DFT-r2SCAN run on amorphous indium gallium oxide with an atomic In:Ga ratio of 1:1, O atom (bonded to 2 In and 1 Ga; 3.55 Å from the defect) at interstitial H (charge +1; as a hydroxyl; nearest metals In at 2.6 Å, In at 2.6 Å, In at 3.0 Å, In at 3.4 Å and In at 3.4 Å) (remark: not checked against measurements; a learned potential made the glass; without the cell's charged background, about 0.2 eV higher per unit of positive charge; with the core hole its sign may differ) finished: O 1s BE shift (initial state only) vs. mean O BE of the defect-free film = 0.13 eV, ΔE_B(O 1s, initial state) with respect to the same site in the defect-free cell = 0.17 eV
DD-r²SCAN run on α-Al2O3 (space group R-3c), Zn on Al's site next to interstitial H, net spin 0 μB at charge 0 and 1 μB at charge -1, in a metastable form at charge -1 (remark: one charge is never the lowest (negative U)) finished: charge-state transition level (-1/0) referenced to the VBM = 7.93 eV, charge-state transition level (-1/0) under the CBM = 2.22 eV
DFT-r2SCAN run on F_O defect in a-In-Ga-Zn-O with a cation ratio of In:Ga:Zn = 2:3:1, O site, original bond lengths Ga–O 1.91 Å, Zn–O 1.95 and 1.98 Å, In–O 2.20 Å (remark: a learned potential made the glass; not checked against measurements; one site in one model; a lower form of another sort isn't counted) finished: reaction energy ΔE for V_O (charge 0) + ½F2 → filled site (charge +1) with E_F at the conduction band minimum (negative if favourable) = -4.40 eV, reaction energy ΔE for V_O (charge +2) + ½F2 → filled site (charge +1) with E_F at the conduction band minimum (negative if favourable) = -4.81 eV
r²SCAN+rVV10//rev-vdW-DF2 run on (CH3)3CNH2 adsorbed on Ru(0001) precovered with 1.3 PhEt per nm², 1.59 nm² cell, PhEt: ethylbenzene (remark: the same calculation in rev-vdW-DF2 missed its lab check on clean surfaces) finished: E_ad (negative = bound) = -1.37 eV